Simulation summary

Within DFT (r2SCAN), Na<sub>2</sub>CdCl<sub>4</sub> (Pbam) is found to have a bulk modulus of 29 GPa.
Within r2SCAN+U, Zn3MnFe8O16 (P-4m2) is found to have a bulk modulus of 181 GPa.
Sr<sub>3</sub>Ti<sub>2</sub>O<sub>6</sub> (I4/mmm) was studied in DFT (r2SCAN), where its bulk modulus equals 127 GPa.
Mn<sub>4</sub>N<sub>3</sub> (I4/mmm) was studied in DFT (r2SCAN), where its bulk modulus equals 141 GPa.
Hf<sub>3</sub>Se (Cmcm) was studied in DFT (r2SCAN), where its bulk modulus equals 128 GPa.
Within DFT (r2SCAN), InAl<sub>2</sub>N<sub>3</sub> (Cmc2<sub>1</sub>) is found to have a bulk modulus of 186 GPa.
Sc2Ti3Si4 (P21/c) was studied in DFT (r2SCAN), where its bulk modulus equals 129 GPa.
Within r2SCAN+rVV10, MgTe (F-43m) is found to have a bulk modulus of 38 GPa.